Relaxed structures from a DFT study of a recoiling Te atom in Sb2Te3; tetradymite structure, bonded to 6 Sb, 140-atom cell at 0 K, at r2SCAN+rVV10's lattice, 45° from pointing at a bonded neighbour, on a line that passes 0.2 Å from the Te atom 4.3 Å ahead

They can include metastable forms, forms that only their symmetry keeps from distorting, and reference structures, such as a clean host or a free molecule. Many lattices were held, and may come from another functional. Learned potentials proposed many of the starting structures, and made any amorphous part.

A supercell after a recoil (56 Sb and 84 Te atoms), relaxed in r2SCAN:
140
Lattice="-10.7144 -8.6604 -10.3616 -6.4286 13.6091 -10.3616 8.5715 -12.3719 -10.3616" pbc="T T T"
Te -6.407 -5.981 -27.406
Te -4.274 -14.754 -24.527
Te -8.485 -7.35 -24.413
Te -4.248 -7.314 -24.41
Te -10.659 -3.604 -24.395
Te -6.35 -3.626 -24.425
Te -2.127 -3.622 -24.396
Te -6.29 -11.079 -24.341
Sb -4.186 -12.287 -22.871
Sb -2.099 -8.523 -22.739
Sb -8.492 -4.881 -22.747
Sb -4.217 -4.86 -22.693
Sb -6.296 -1.217 -22.683
Sb -10.439 -1.127 -22.674
Sb -2.063 -1.141 -22.678
Sb -6.338 -8.528 -22.619
Te -4.229 -17.137 -20.752
Te -4.186 -2.448 -20.762
Te -6.376 1.277 -20.757
Te -6.335 -13.53 -20.741
Te -8.492 -9.806 -20.688
Te -4.22 -9.824 -20.717
Te 0.003 -9.808 -20.714
Te -10.658 -6.053 -20.729
Te -6.391 -6.092 -20.723
Te -2.077 -6.1 -20.745
Te -8.499 -2.398 -20.748
Te 0.093 -2.354 -20.728
Te -2.076 1.344 -20.726
Te -10.659 1.353 -20.704
Te -14.911 1.409 -20.634
Te -12.622 -2.476 -20.423
Sb -3.587 -14.465 -18.905
Sb 0.227 -7.238 -18.883
Sb -6.431 3.737 -18.879
Sb -2.094 -18.5 -18.778
Sb -6.364 -11.039 -18.811
Sb -4.184 -7.344 -18.808
Sb -2.013 -3.623 -18.752
Sb 2.255 -3.555 -18.754
Sb -4.231 0.016 -18.817
Sb -14.952 3.721 -18.796
Sb -2.09 3.82 -18.755
Sb -0.368 -14.563 -18.715
Sb -12.791 0.099 -18.715
Sb -8.555 0.078 -18.75
Sb 0.041 0.099 -18.712
Sb -10.699 3.835 -18.731
Sb -2.046 -10.956 -18.597
Sb -8.458 -7.31 -18.647
Sb -6.321 -3.672 -18.616
Sb -10.703 -3.631 -18.63
Te -6.554 6.235 -17.265
Te -4.245 2.446 -17.201
Te -4.15 -12.277 -17.058
Te -6.328 -8.608 -17.064
Te -2.044 -8.517 -17.102
Te 0.109 -4.853 -17.07
Te -8.521 2.573 -17.085
Te -10.72 6.341 -17.068
Te -2.141 -15.979 -16.959
Te 0.033 -12.23 -16.952
Te 2.185 -8.542 -17.047
Te -4.142 -4.868 -17.033
Te -2.085 -1.165 -17.048
Te -10.63 -1.116 -16.983
Te -6.351 -1.145 -17.047
Te 2.223 -1.132 -17.022
Te -12.801 2.612 -17.027
Te 0.045 2.575 -17.042
Te -8.327 -4.938 -16.907
Sb -4.462 6.985 -15.083
Te -4.418 4.266 -14.279
Te -5.907 -13.107 -14.208
Te -10.682 1.387 -14.152
Te -6.739 8.949 -14.227
Te 2.229 -13.536 -14.05
Te -2.091 -6.052 -14.056
Te -8.528 -2.364 -14.127
Te -1.971 -13.524 -14
Te 0.044 -9.79 -14.044
Te 4.321 -9.814 -14.036
Te -8.521 -9.693 -14.025
Te -4.193 -9.706 -14.026
Te -6.371 -6.066 -14.015
Te 2.174 -6.072 -14.034
Te -10.672 -5.957 -13.996
Te 0.083 -2.355 -14.027
Te -4.269 -2.311 -14.037
Te -8.521 5.077 -14.033
Te -6.599 1.281 -13.879
Te -2.083 1.337 -13.946
Te -3.306 7.614 -12.641
Sb 2.182 -11.069 -12.373
Sb 0.048 -7.297 -12.354
Sb 4.321 -7.339 -12.366
Sb -10.696 -3.583 -12.415
Sb -6.414 -3.553 -12.378
Sb -2.089 -3.569 -12.37
Sb -8.516 7.581 -12.393
Sb -6.361 11.25 -12.392
Sb -2.057 -11.012 -12.297
Sb -6.311 -10.833 -12.333
Sb -4.234 -7.231 -12.326
Sb -8.635 0.039 -12.348
Sb 0.071 0.085 -12.334
Sb -2.028 3.783 -12.301
Sb 6.459 -10.958 -12.239
Sb -8.505 -7.231 -12.244
Sb 2.235 -3.654 -12.227
Sb -4.293 0.051 -12.188
Sb -6.486 3.816 -12.201
Te -2.108 -8.55 -10.389
Te 2.209 -8.573 -10.411
Te -4.293 -4.757 -10.411
Te 0.008 -4.816 -10.411
Te -8.583 -4.747 -10.358
Te -6.493 -1.108 -10.389
Te -2.092 -1.107 -10.392
Te -6.246 6.353 -10.393
Te -10.664 -8.54 -10.339
Te -6.374 -8.464 -10.349
Te -4.252 2.596 -10.317
Sb 2.217 -6.094 -8.531
Sb -2.266 -6.01 -8.473
Sb 0.029 -2.37 -8.37
Sb -4.334 -2.339 -8.392
Sb -2.086 1.349 -8.366
Sb -6.377 1.389 -8.38
Sb -4.177 5.086 -8.363
Sb -6.488 -5.962 -8.325
Te -2.186 -3.557 -6.758
Te 4.26 -7.286 -6.711
Te 2.167 -3.632 -6.721
Te -6.402 -3.506 -6.716
Te -4.247 0.123 -6.685
Te 0.047 0.104 -6.666
Te -4.23 7.551 -6.661
Te -2.097 3.774 -6.609
Te -2.07 -1.057 -3.632

A supercell after a recoil (56 Sb and 84 Te atoms), relaxed in r2SCAN:
140
Lattice="-10.7144 -8.6604 -10.3616 -6.4286 13.6091 -10.3616 8.5715 -12.3719 -10.3616" pbc="T T T"
Te -6.432 -5.927 -27.309
Te -4.304 -14.809 -24.521
Te -6.325 -11.119 -24.353
Te -8.528 -7.378 -24.383
Te -4.284 -7.351 -24.408
Te -6.428 -3.652 -24.398
Te -2.179 -3.692 -24.393
Te -10.715 -3.627 -24.365
Te -12.5 0.275 -24.318
Sb -4.24 -12.323 -22.845
Sb -2.156 -8.597 -22.723
Sb -8.539 -4.957 -22.675
Sb -4.285 -4.903 -22.692
Sb -6.376 -1.27 -22.673
Sb -2.126 -1.259 -22.678
Sb -6.351 -8.592 -22.6
Sb -10.517 -1.192 -22.587
Te -4.251 -17.228 -20.752
Te -6.406 -13.561 -20.756
Te -4.234 -2.482 -20.757
Te -4.245 -9.897 -20.732
Te -0.056 -9.896 -20.701
Te -8.538 -9.834 -20.704
Te -10.724 -6.094 -20.725
Te -6.426 -6.143 -20.726
Te -2.132 -6.148 -20.739
Te -8.491 -2.46 -20.659
Te 0.062 -2.418 -20.727
Te -6.398 1.244 -20.725
Te -2.103 1.252 -20.743
Te -10.653 1.319 -20.646
Te -14.91 1.501 -20.521
Te -12.639 -2.482 -20.445
Sb -6.415 3.663 -18.877
Sb -2.077 3.712 -18.856
Sb -0.465 -14.418 -18.789
Sb -2.066 -11.585 -18.774
Sb -6.41 -11.067 -18.82
Sb 2.202 -3.638 -18.76
Sb -4.247 -0.019 -18.786
Sb -2.086 -18.478 -18.722
Sb -4.242 -14.75 -18.663
Sb -4.177 -7.438 -18.72
Sb 0.022 -7.376 -18.745
Sb -8.503 -7.326 -18.662
Sb -2.07 -3.683 -18.749
Sb -8.55 0.012 -18.726
Sb 0.035 0.045 -18.712
Sb -12.803 0.081 -18.665
Sb -14.95 3.735 -18.679
Sb -10.675 3.799 -18.672
Sb -6.376 -3.728 -18.598
Sb -10.735 -3.647 -18.639
Te -4.237 2.422 -17.175
Te -6.527 6.198 -17.222
Te -6.36 -8.653 -17.052
Te -2.074 -8.595 -17.12
Te 0.069 -4.885 -17.065
Te -8.502 2.527 -17.058
Te 0.037 2.529 -17.059
Te -2.17 -15.953 -16.989
Te -4.274 -12.338 -17.003
Te 2.149 -8.583 -17.048
Te -4.159 -4.919 -17.022
Te -10.649 -1.165 -16.959
Te -6.351 -1.215 -17.017
Te -2.094 -1.203 -17.044
Te 2.19 -1.198 -17.01
Te -12.792 2.583 -16.962
Te -10.712 6.319 -17.019
Te 0.017 -12.291 -16.929
Te -8.372 -4.987 -16.894
Sb -4.657 7.191 -14.915
Te -4.486 4.366 -14.308
Te -6.931 8.906 -14.311
Te -8.541 -2.43 -14.12
Te -10.707 1.344 -14.141
Te -2.083 -13.567 -13.974
Te 2.177 -13.6 -14.038
Te 4.31 -9.879 -14.039
Te -8.499 -9.759 -13.965
Te -4.229 -9.775 -13.999
Te 0.011 -9.835 -14.045
Te -6.381 -6.115 -13.994
Te -2.123 -6.08 -14.038
Te 2.134 -6.122 -14.041
Te -10.672 -6.023 -13.969
Te -4.28 -2.359 -14.034
Te 0.028 -2.394 -14.036
Te -2.148 1.317 -13.958
Te -8.581 5.003 -14.022
Te -6.595 1.22 -13.909
Sb 2.156 -11.118 -12.391
Sb 4.302 -7.387 -12.37
Sb 0.006 -7.346 -12.36
Sb -10.694 -3.631 -12.43
Sb -6.435 -3.62 -12.361
Sb -2.159 -3.615 -12.353
Sb -8.639 0.023 -12.353
Sb 6.447 -11.074 -12.26
Sb -2.099 -11.049 -12.291
Sb -4.249 -7.287 -12.302
Sb 2.137 -3.67 -12.286
Sb 0.005 0.061 -12.323
Sb -2.107 3.778 -12.344
Sb -8.581 7.464 -12.317
Te -3.753 7.696 -12.347
Sb -6.362 11.236 -12.338
Sb -6.33 -10.871 -12.222
Sb -8.49 -7.271 -12.174
Sb -4.333 0.017 -12.192
Sb -6.534 3.768 -12.215
Te -6.25 6.334 -10.5
Te -2.122 -8.591 -10.355
Te 2.182 -8.623 -10.411
Te -0.01 -4.86 -10.396
Te -4.309 -4.809 -10.383
Te -6.523 -1.141 -10.381
Te -2.135 -1.14 -10.372
Te -10.663 -8.596 -10.334
Te -6.37 -8.484 -10.296
Te -8.581 -4.787 -10.346
Te -4.301 2.546 -10.309
Sb 2.12 -6.127 -8.547
Sb -2.266 -6.042 -8.433
Sb -4.389 -2.363 -8.357
Sb 0.003 -2.364 -8.383
Sb -2.134 1.314 -8.362
Sb -6.398 1.355 -8.415
Sb -4.252 5.057 -8.386
Sb -6.501 -5.962 -8.245
Te 4.313 -7.379 -6.794
Te -2.219 -3.559 -6.767
Te 2.144 -3.646 -6.741
Te -6.436 -3.538 -6.672
Te -4.281 0.095 -6.667
Te 0.025 0.083 -6.66
Te -4.266 7.494 -6.661
Te -2.154 3.757 -6.627
Te -2.069 -1.145 -3.625
